Computed values

According to SevenNet-0 (machine-learned potential), LiSr2AuO4 (P4/mmm) (+1% isotropic strain within the (001) plane) has a strain-induced change in total energy of 2.268 meV/atom and a half-trace of the in-plane stress tensor (compression negative) of 2.489 GPa.

According to PET-OMAD-S (machine-learned potential), Pd5AuBi4 (Immm) (under +0.75% shear between [010] and [001]) has a strain-induced change in total energy of 0.040 meV/atom and a shear component of the stress tensor of 0.090 GPa.

According to MACE-MPA-0 (machine-learned potential), Pb3MgS4 (P4/mmm) (+3% isotropic strain within the (001) plane) has a strain-induced change in total energy of 14.96 meV/atom and a half-trace of the in-plane stress tensor (compression negative) of 2.915 GPa.

According to rigid-ion Morse (force field), Sr2Sc2O5 (P4/mmm) (-3% strain applied along the [100] axis) has a strain-induced change in total energy of 3.935 meV/atom and a σ_uniaxial (tensile > 0) of -2.599 GPa.

At the MACE-MPA-0 (machine-learned potential) level, γ-TiAl (P4/mmm) (+2.25% strain applied along the [110] axis) shows a strain-induced change in total energy of 2.754 meV/atom and a σ_uniaxial (tensile > 0) of 2.470 GPa.

According to MACE-MPA-0 (machine-learned potential), Co2Al3 (P-3m1) (-2% isotropic strain within the (11-20) plane) has a strain-induced change in total energy of 10.12 meV/atom and a half-trace of the in-plane stress tensor (compression negative) of -6.155 GPa.

According to r²SCAN, Mg2Hg3Zn2Te7 (R3m) (-0.75% isotropic strain within the (10-10) plane) has a strain-induced change in total energy of 0.830 meV/atom and a half-trace of the in-plane stress tensor (compression negative) of -0.514 GPa.

At the PET-OMat-S (machine-learned potential) level, SiCoGe (Pnma) (+1% strain applied along the [010] axis) shows a strain-induced change in total energy of 0.605 meV/atom and a σ_uniaxial (tensile > 0) of 1.297 GPa.

According to MEAM (force field), CoNiFe6 (Cmmm) (under +2.25% shear between [010] and [100]) has a strain-induced change in total energy of 2.364 meV/atom and a shear component of the stress tensor of 2.904 GPa.

At the PET-OMAD-S (machine-learned potential) level, In2Al4As3P3 (P3m1) (+1.5% isotropic strain within the (0001) plane) shows a strain-induced change in total energy of 4.603 meV/atom and a half-trace of the in-plane stress tensor (compression negative) of 2.071 GPa.

According to PET-OMAD-S (machine-learned potential), Pd5CuCd4 (P4/mmm) (+1.5% strain applied along the [110] axis) has a strain-induced change in total energy of 1.061 meV/atom and a σ_uniaxial (tensile > 0) of 1.409 GPa.

At the GGA-PBEsol level, ilmenite CdSnO3 (R-3) (-2% uniaxial strain along [11-20]) shows a strain-induced change in total energy of 2.655 meV/atom and a σ_uniaxial (tensile > 0) of -3.186 GPa.

At the GGA-PBEsol level, MnGaGe (P4/nmm) (+3.6% biaxial strain in the (001) plane) shows a strain-induced change in total energy of 27.54 meV/atom and a half-trace of the in-plane stress tensor (compression negative) of 7.635 GPa.

At the PET-OMat-S (machine-learned potential) level, Hf2Sc4CuAu (Pmmm) (under +1.5% shear between [010] and [001]) shows a strain-induced change in total energy of 0.798 meV/atom and a shear component of the stress tensor of 0.814 GPa.

According to PET-OMAD-S (machine-learned potential), a sheet of NbWTe4 (+2% uniaxial strain in its plane, at right angles to a shortest lattice vector, other dimensions held) has a strain-induced change in total energy of 2.793 meV/atom and a uniaxial stress (tension positive) of 1.205 N/m.

At the r²SCAN level, CdSiO3 (P21/c) (-2% uniaxial strain along [010]) shows a strain-induced change in total energy of 2.774 meV/atom and a σ_uniaxial (tensile > 0) of -3.487 GPa.

At the HSE level, WNi5Al4 (P4/mmm) (+3% isotropic strain within the (001) plane) (remark: doubtful) shows a strain-induced change in total energy of 10.76 meV/atom.

According to GGA-PBEsol, MoCo4Pt (F-43m) ((001) plane strained biaxially by +3%, remaining dimensions unchanged) (remark: doubtful) has a strain-induced change in total energy of 33.19 meV/atom and a half-trace of the in-plane stress tensor (compression negative) of 13.59 GPa.

At the CHGNet 0.3.0 (machine-learned potential) level, CdSnS (P3m1) (+2.4% isotropic strain within the (0001) plane) shows a strain-induced change in total energy of 1.914 meV/atom and a half-trace of the in-plane stress tensor (compression negative) of 0.481 GPa.

At the r²SCAN+D4+SOC level, Cd2Hg2STe3 (P3m1) (-1% biaxial strain in the (0001) plane) shows a strain-induced change in total energy of 1.524 meV/atom and a half-trace of the in-plane stress tensor (compression negative) of -0.763 GPa.

At the MACE-MPA-0 (machine-learned potential) level, RhPt8 (I4/mmm) (-0.75% uniaxial strain along [001]) shows a strain-induced change in total energy of 0.303 meV/atom and a σ_uniaxial (tensile > 0) of -0.826 GPa.

According to PET-OMat-S (machine-learned potential), Zr2W2N3 (C2/m) (+0.8% strain applied along the [100] axis) has a strain-induced change in total energy of 0.664 meV/atom and a σ_uniaxial (tensile > 0) of 2.136 GPa.

At the GGA-PBEsol level, TiAgGa (P63/mmc) (+1.5% biaxial strain in the (0001) plane, other dimensions held) (remark: doubtful) shows a strain-induced change in total energy of 6.537 meV/atom.

According to GGA-PBEsol, double perovskite MgLa2GeO6 (-3% isotropic strain within the (0001) plane) (remark: doubtful: two programs disagree under PBEsol) has a strain-induced change in total energy of 24.16 meV/atom.